DFT results

Al2COTi6 (space group #127) was studied in r2SCAN, where its theoretical energy gap equals 0.00 eV.

Sr2Cu2CoO2S2 (space group I4/mmm) was studied in r2SCAN, where its mass density equals 5.38 g/cm³, its formation energy with respect to competing phases equals 66 meV/atom and its cohesive energy (E_coh) equals 4.64 eV per atom.

the thallium platinum iodide Tl2PtI6 (space group #14) was studied in PBE, where its mean atomic volume equals 40.1 Å³ per atom.

Li2SO4·H2O (space group P21) was studied in HSE06, where its theoretical energy gap equals 7.70 eV.

Within HSE06, B2CN2 (space group #156) is found to have a theoretical minimum direct energy gap of 0.12 eV.

Within r²SCAN+rVV10, the lanthanum thorium iodide LaThI6 (space group #6) is found to have a mean atomic volume of 37.8 Å³ per atom.

the thallium tantalum sulfide Tl3TaS4 (space group #217) was studied in the Bethe-Salpeter equation (on r²SCAN's bands), where its Bethe-Salpeter binding energy Eb of the first singlet exciton equals 0.190 eV and its singlet–triplet energy gap ΔEST equals 112.1 meV.

Within r²SCAN+rVV10, the rubidium indium chromium selenide RbInCrSe3 (space group #12) is found to have a net spin moment of 0.00 μ_B/atom.

Cs2HgPb (space group Cmcm) was studied in r²SCAN with spin-orbit coupling, where its r2SCAN spin splitting at the valence band maximum equals 0.000 meV, its Rashba spin-orbit coupling strength at the top of the valence band in r2SCAN equals 0.00 eV Å, its CB-edge spin splitting Δc from r2SCAN equals 0.000 meV, its r2SCAN Rashba coefficient αR at the CBM equals 0.00 eV Å and its valley splitting energy at the top of the valence band with the r2SCAN meta-GGA equals 0.000 meV.

the palladium indium bromide PdIn4Br4 (space group #215) was studied in optB86b-vdW, where its mean atomic volume equals 31.2 Å³ per atom.

IrAl3 (space group P63/mmc) (compare: elements) was studied in LDA, where its V0 (LDA) equals 14.93 Å³ per atom and its E_f (LDA) equals -0.672 eV per atom.

Within PBE, the cesium silver iridium chloride Cs2AgIrCl6 (space group #225) is found to have a net spin moment of 0.00 μ_B/atom.